According to r2SCAN+rVV10, orthorhombic Cs2CdZrS4 [Fddd, #70] has an electron effective mass me* along the a direction of 0.36 m_0, an effective electron mass in the b direction of 0.47 m_0 and an electron effective mass along the c axis of 0.67 m_0. At the r2SCAN level, trigonal Cs2RbK(TeO3)2 [P-3m1, #164] shows an electron eff. mass (ab plane) of 1.1 m_0 and an electron effective mass along the c axis of 4.3 m_0. According to r2SCAN+rVV10, monoclinic C19H16O [Cc, #9] has an effective electron mass in the b direction of 1.0 m_0 and an electron effective mass along the c axis of 2.4 m_0. According to r2SCAN, triclinic K2PtPu3O12 [P1, #1] has a me* at 15° from the (010) plane normal of 3.6 m_0, an effective electron mass at 11° to the [10−1] direction of 5.6 m_0 and an effective electron mass at 11° to the [111] direction of 12 m_0. At the r2SCAN level, triclinic KZnPd2F8 [P-1, #2] shows a me* at 4° from c of 2.6 m_0, an effective mass of conduction electrons along a direction inclined 19° to the reciprocal lattice vector a* of 9.2 m_0 and an electron effective mass at 21° from the b axis of 10 m_0. According to r2SCAN+U, triclinic ZnCo(PO4)(OH) [P-1, #2] has an effective electron mass at 18° to the [011] direction of 50 m_0. At the r2SCAN+rVV10 level, C9H15NO7 [Cc] shows an electron m* at 13° relative to the a–b plane normal of 1.8 m_0, an electron effective mass at 13° from the a axis of 3.6 m_0 and an effective electron mass in the b direction of 17 m_0. According to r2SCAN+rVV10, tetragonal Rb2PdI2Cl4 [I4/mmm, #139] has an electron eff. mass (ab plane) of 1.8 m_0 and an electron effective mass along the c axis of 0.063 m_0.